DFT results

According to optB88-vdW//rev-vdW-DF2, the reaction NH3* + Cl* → NH2* + HCl* on Mo(110) precovered with 8.9 Cl per nm² (1.12 nm² cell) (remark: the same calculation in rev-vdW-DF2 missed its lab check on clean surfaces' barriers; the barrier may be too high, as the path starts above the reactants' lowest state; the layer rearranges into a higher form than its reference, and a lower one may exist) has a reverse E_a relative to isolated adsorbed products of 0.56 eV.